formula; symmetry; system; functional; remark; result
hexachlorobenzene (perchlorobenzene); -; -; optB88-vdW; doubtful; m_h* (harmonic average over directions) 3.459 m₀
MnFeCo3Ni3; Cccm, orthorhombic; +2% biaxial strain in the (001) plane, other dimensions held; HSE06; -; magnetization M 1.91 Bohr magnetons per atom
Ba3MoO6; C2/m, monoclinic; -; PBEsol; -; enthalpy of formation -2.63 eV/atom
Mo3Co2Cu3; R32, rhombohedral; on the lattice of Mo3Ir2Cu3; PBEsol+DMFT; -; "largest long-lived d-shell local moment in the paramagnetic state 0.362 μ_B; largest unscreened (instantaneous) d-shell local moment 1.821 μ_B; m*/m_band 1.402"
C27H20OS2; P-1, triclinic; -; r2SCAN; -; effective mass of electrons 5.08 m₀
Rh3Co5; I-4m2, tetragonal; on the lattice of Rh3Ir5; PBEsol; -; "electronic density of states near the Fermi level (within about 0.2 eV) 1.550 states/eV per atom; spin polarization near E_F -48.54 %; largest local magnetic moment (spin contribution) 2.006 μ_B"
ScInAl2O6; P-3m1, trigonal; -; PBEsol; -; static relative permittivity 13.3
phosphorus(V) iodide (PI5); P4/nmm, tetragonal; at 4 GPa; r²SCAN+D3(BJ); -; "lattice parameter a 8.080 Å; c lattice constant 6.151 Å; theoretical density 5.503 g/cm^3; average nearest-neighbor distance 2.547 Å; minimum first-shell distance around I 2.412 Å; distance from I to its farthest first-shell neighbor 2.614 Å"